RPBE on rescaled rev-vdW-DF2 geometries gives germanium replacing one titanium atom 4.2 Å below the silicon-terminated (021) face of C49-TiSi₂ (cell axes ordered a < c < b) (remark: the same calculation in rev-vdW-DF2 missed its lab check on pure metals; the real surface would probably be partly covered by its own adatoms) a substitutional formation energy E_form (Ge supplied by solid germanium, Ti removed to solid titanium) of 4.57 eV.
BEEF-vdW on rescaled rev-vdW-DF2 geometries predicts that Ti in place of one Mo atom 4.6 Å below the Mo/Si-terminated tetragonal MoSi2(110) surface (remark: the same calculation in rev-vdW-DF2 missed its lab check on pure metals) has a substitutional formation energy E_form (Ti supplied by solid titanium, Mo removed to solid molybdenum) of 0.36 eV.
RPBE on r²SCAN geometries predicts that substitutional Ag on the W site in amorphous W₆₄B₂₀N₁₆ (site average) (remark: not checked against measurements; a learned potential made the glass) has a substitution energy relative to bulk Ag and bulk W of 2.11 eV.
RPBE on rescaled rev-vdW-DF2 geometries predicts that Cu in place of one N atom 4.8 Å below the N-terminated ε-TaN(10-11) surface (remark: the same calculation in rev-vdW-DF2 missed its lab check on pure metals) has a ΔE_sub for Cu replacing N, bulk Cu and gas-phase NH₃ − 3/2 H₂ references of 6.03 eV.
rev-vdW-DF2 gives TiN(100) with Nb in place of one Ti atom 2.2 Å below the surface (remark: this method missed its lab check on pure metals; run without spin, though it may be magnetic) a substitutional formation energy E_form (Nb supplied by solid niobium, Ti removed to solid titanium) of 1.51 eV.
BEEF-vdW on rescaled rev-vdW-DF2 geometries gives Pd substituting for one Ni atom at a depth of 0.2 Å in Al/Ni-terminated NiAl(110) (remark: the same calculation in rev-vdW-DF2 missed its lab check on pure metals) a substitution energy ΔE_sub (Pd source: solid Pd, Ni sink: bulk ferromagnetic Ni) of -0.64 eV and a segregation energy relative to the equivalent site 4.2 Å below the surface (negative if this site is favored) of -0.54 eV.
r²SCAN+rVV10 on rescaled rev-vdW-DF2 geometries predicts that Cu substituting for one Ti atom at a depth of 5.1 Å in Si/Ti-terminated TiSi(210) (b shortest, a longest axis (b < c < a)) (remark: the same calculation in rev-vdW-DF2 missed its lab check on pure metals) has a substitutional formation energy E_form (Cu supplied by solid copper, Ti removed to solid titanium) of 3.11 eV.
r²SCAN+rVV10 on rescaled rev-vdW-DF2 geometries predicts that substitutional Sc at the Co site 4.3 Å below the Co/Si-terminated CoSi(100) surface (remark: the same calculation in rev-vdW-DF2 missed its lab check on pure metals; the slab may have a lower magnetic state; the clean slab may be magnetic) has a substitution energy ΔE_sub (Sc source: solid Sc, Co sink: bulk ferromagnetic Co) of 2.32 eV.
r²SCAN+rVV10 on rescaled rev-vdW-DF2 geometries gives Hf in place of one Zr atom 4.6 Å below the Si-terminated ZrSi2(021) surface (axes c < a < b) (remark: the same calculation in rev-vdW-DF2 missed its lab check on pure metals) a substitutional formation energy E_form (Hf supplied by solid hafnium, Zr removed to solid zirconium) of 0.27 eV.
RPBE on r²SCAN geometries predicts that substitutional Li on the Ru site in amorphous Ru₄₆W₂₈N₂₆ (site average) (remark: not checked against measurements; a learned potential made the glass; only 2 sites gave a value) has a substitution energy relative to bulk Li and bulk Ru of -0.17 eV.
r²SCAN+rVV10 on rescaled rev-vdW-DF2 geometries gives one Rh atom replacing one Al atom 5.8 Å under the Al-terminated (100) face of RuAl (remark: the same calculation in rev-vdW-DF2 missed its lab check on pure metals) a substitutional formation energy E_form (Rh supplied by solid rhodium, Al removed to solid aluminum) of 2.38 eV.
PBEsol on r²SCAN geometries gives P on Ta's site in amorphous TaC (mean over sites) (remark: not checked against measurements; a learned potential made the glass) a substitution energy relative to bulk P and bulk Ta of 3.04 eV.